First-principles data

Ge-Ge bond oxidation by aqueous peracetic acid (Ge cluster model GeH<sub>2</sub>(GeH<sub>3</sub>)-GeH<sub>3</sub>), 3 extra explicit waters, c(etchant) = 1 mol/L, oxidation in one step / ωB97M-V/C-PCM//B3LYP-D4 (remark: this method missed its lab check; probably too high, as this functional overestimates saddles with a long O-O bond) / Gibbs energy of the transition state relative to the separated reactants (2 Ge-O bonds form, Ge-Ge breaks and O-O breaks, 25 °C) 168.7 kJ/mol
zirconium at the coincidence interface joining the (111) face of copper to the tantalum-terminated (0001) face of trigonal Ta<sub>2</sub>N, solute coverage 1 atom per 0.72 nm², 13:9 coincidence cell, 13.9° rotation, Ta<sub>2</sub>N strained -1.2% and -1.2% / RPBE (remark: not checked against measurements; an idealized interface, with no sites tried inside the Ta2N) / impurity segregation energy from substitutional solution in bulk copper, energetically most favourable site (negative if bound) -0.42 eV
β-Si3N4 (P63/m), As migration by the vacancy mechanism, path: the lowest for long-range travel along one line, on N's site, paired with a vacancy of N, charge +1 / HSE06 (remark: not checked against measurements) / ΔP<sub>min</sub>, lowest principal value of the transition-state elastic dipole tensor less the orientational average of the ground-state one (P > 0 for expansion) -7.1 eV / middle principal value of the elastic dipole difference between the transition state and the orientational average of the ground state, positive for expansion 4.5 eV / maximum eigenvalue of the elastic dipole difference P<sub>saddle</sub> − ⟨P<sub>gs</sub>⟩, with ⟨ ⟩ the average over orientations (positive = expansive) 14.1 eV
otherwise H-terminated Si(001)-(2×1) with rebonded SB steps, reaction CH3* + H* → CH4(g) (recombinative desorption) at the two atoms of the upper terrace's last dimer (Si-CH3 and Ge-H), surface cell area 4.73 nm² / r2SCAN+rVV10 / ZPE correction to E<sub>a</sub> -0.08 eV / ΔZPE of reaction (to separated products) 0.01 eV
bare CoSi<sub>2</sub>(111) slab whose topmost trilayer is Si–Co–Si, N atom (bonded to N) of intact adsorbed N2, adsorbed at an areal density of 0.91/nm² / r2SCAN ΔSCF on r2SCAN+rVV10 geometries (remark: its lab check passed, but had no case like this) / Fermi-referenced N 1s XPS binding energy calibrated to a single measured peak 398.79 eV
amorphous Ga-Zn oxide (Ga:Zn = 2:1), O atom (bonded to 2 Ga and 2 Zn; 2.88 Å from the defect) at an O vacancy holding one H (charge -1; as H on metal; the missing O was bonded to 2 Ga and 1 Zn; nearest metals Ga at 1.4 Å, Zn at 1.5 Å, Ga at 2.1 Å, Zn at 3.1 Å and Ga at 3.3 Å) / HSE06 on r2SCAN geometries (remark: such values missed their lab check; a learned potential made the glass; metals trap two of the electrons, and in HSE06 such forms are almost never as stable as charge +1) / electric quadrupole coupling constant C_Q of the O-17 nucleus 3.49 MHz
the gas-phase dissociation ZrF2(OH)2⁻ → ZrF2(OH)⁻ + OH / ωB97M-V//ωB97X-D3(BJ) (remark: not checked against measurements; the ion is at best metastable; a dipole-bound anion wouldn't show in this basis) / ΔE<sub>diss</sub>(0 K) 4.63 eV
the reaction Mo(C6H6)2* → Mo(cyclo[CCHCHCHCHCH])(C6H6)* + H* on Mo(110) precovered with 4.6 H per nm², 1.75 nm² cell / RPBE//rev-vdW-DF2 / forward activation barrier from the adsorbed reactant 0.82 eV / ΔΔE_TS (covered − clean, each vs. gas phase) 0.17 eV
splitting of surface-bound AlH<sub>2</sub>(N(CH<sub>3</sub>)<sub>3</sub>) into surface-bound AlH<sub>2</sub> and N(CH<sub>3</sub>)<sub>3</sub> fragments on the (110) face of tungsten / harmonic transition-state theory on r2SCAN+rVV10//rev-vdW-DF2 (remark: the same calculation in rev-vdW-DF2 missed its lab check on barriers) / log10 of the forward rate coefficient in s⁻¹ at 200 °C 0.2 / log10 of the forward rate coefficient in s⁻¹ at 300 °C 2.5 / log10 of the forward rate coefficient in s⁻¹ at 400 °C 4.2 / base-10 logarithm of the per-site reverse rate constant in s⁻¹ at 300 °C and unit coverages 6.6
the reaction CH3N* → CH2N* + H* on Si-terminated tetragonal MoSi2(112) / harmonic transition-state theory on RPBE//rev-vdW-DF2 (remark: the surface itself rearranges; the barrier may be too low, as DFT didn't follow the whole path) / log10 of the forward rate coefficient in s⁻¹ at 200 °C -1.2 / log10 of the forward rate coefficient in s⁻¹ at 300 °C 1.3 / log10 of the forward rate coefficient in s⁻¹ at 400 °C 3.0 / base-10 logarithm of the per-site reverse rate constant in s⁻¹ at 300 °C and unit coverages 2.5
bare α-Al2O3(0001), Pt atom (bonded to 8 C) of intact adsorbed Pt(MeCp)Me3, coverage 0.73 per nm² / HSE06 ΔSCF on r2SCAN+rVV10 geometries (remark: its lab check passed, but had no case like this; its calibration, in a metal, may not carry over; less sure for a transition metal in a compound) / E<sub>B</sub>(Pt 4f7/2) (adsorbate-free surface E<sub>vac</sub> = 0, calibrated to one experimental line) 79.15 eV
CHNH<sub>2</sub>(a) → NH<sub>2</sub>(a) + CH(a) on the platinum (111) surface / harmonic transition-state theory on rev-vdW-DF2 (remark: this method missed its lab check on barriers) / log10 of the forward rate coefficient in s⁻¹ at 200 °C 1.0 / log10 of the forward rate coefficient in s⁻¹ at 300 °C 3.3 / log10 of the forward rate coefficient in s⁻¹ at 400 °C 4.9 / base-10 logarithm of the per-site reverse rate constant in s⁻¹ at 300 °C and unit coverages 2.0
the gas-phase addition MoO2Br2 + H2O → MoO(OH)2Br2 / CCSD(T)//ωB97X-D3(BJ) (remark: not checked against measurements; its basis overbinds saddles with such heavy atoms, so the barrier is probably too low) / enthalpy of the singlet transition state relative to the separated reactants at 298 K 84.7 kJ mol⁻¹
a-In–Ga–Zn–O with cation ratio In:Ga:Zn = 3:1:2, O atom (bonded to 2 Ga and 1 Zn; 2.56 Å from the defect) at an O vacancy (charge +2; the missing O was bonded to 1 In, 1 Ga and 2 Zn; nearest metals Ga at 1.9 Å, In at 2.4 Å, Zn at 2.4 Å, Zn at 2.9 Å and Zn at 3.0 Å) / r²SCAN (remark: not checked against measurements; a learned potential made the glass; includes a lasting rearrangement of the glass; without the cell's charged background, about 0.2 eV higher per unit of positive charge; with the core hole its sign may differ) / initial-state chemical shift of the O 1s binding energy from its mean in the defect-free film 0.61 eV / defect-induced initial-state shift in the O 1s binding energy of the same atom 0.56 eV
SiICH<sub>3</sub>* → CH<sub>3</sub>* + SiI* on Si-terminated tetragonal WSi<sub>2</sub>(112) / harmonic transition-state theory on r2SCAN+rVV10//rev-vdW-DF2 (remark: the same calculation in rev-vdW-DF2 missed its lab check on barriers; the surface itself rearranges; a much lower path may exist) / log10 of the forward rate coefficient in s⁻¹ at 200 °C -0.7 / log10 of the forward rate coefficient in s⁻¹ at 300 °C 1.7 / log10 of the forward rate coefficient in s⁻¹ at 400 °C 3.3 / base-10 logarithm of the per-site reverse rate constant in s⁻¹ at 300 °C and unit coverages -0.4
the reaction Ir(C2H4)* → Ir* + C2H4* on Ir(211) / harmonic transition-state theory on rev-vdW-DF2 (remark: this method missed its lab check on barriers) / log10 of the forward rate coefficient in s⁻¹ at 200 °C 5.2 / log10 of the forward rate coefficient in s⁻¹ at 300 °C 6.5 / log10 of the forward rate coefficient in s⁻¹ at 400 °C 7.3 / base-10 logarithm of the per-site reverse rate constant in s⁻¹ at 300 °C and unit coverages 7.2